{"formula": "RhPtAl2", "sg": "P4/mmm", "xc": "PBE", "mean atomic volume [Å³/atom]": 14.2}